Simulation summary

* α-quartz SiO2(0001) with 9.7 geminal silanols per nm², after 9.7 exchanges per nm² of OH for Cl, one impact of a neutral 25 eV Ar atom, incident along the normal, aimed at a point 0.1 Å from the highest Si atom, on a line that passes 1.31 Å from Cl 1.5 Å above the top and 0.10 Å from Si at the top, slab at 0 K: r2SCAN molecular dynamics (remark: one trajectory, not a mean) kinetic energy of the atoms that stay (at the run's end, after 535 fs) 4.08 eV, gain in potential energy (at the run's end, after 535 fs) 4.79 eV, energy carried off by the damping that stands for the surrounding solid (at the run's end, after 535 fs) 13.47 eV
* rearranged form of bare β-Si3N4(0001), one impact of a neutral 25 eV O atom, incident along the normal, on a line that passes 1.78 Å from N 0.8 Å below the top and 0.46 Å from Si 1.9 Å below the top, slab at 0 K: r2SCAN molecular dynamics (remark: one trajectory, not a mean) kinetic energy of the atoms that stay (at the run's end, after 225 fs) 6.16 eV, gain in potential energy (at the run's end, after 225 fs) 5.22 eV, energy carried off by the damping that stands for the surrounding solid (at the run's end, after 225 fs) 13.70 eV